DFT results

Task: estimate the r²SCAN result for Mn2NiCuSb2 [R3m].
Answer: theoretical band gap E<sub>g</sub> 0.00 eV

Task: estimate the LAK result for ordered PtGe<sub>0.125</sub>Si<sub>0.875</sub> [Pm, monoclinic] (+2.4% biaxial strain parallel to (001)).
Answer: theoretical band gap E<sub>g</sub> 0.00 eV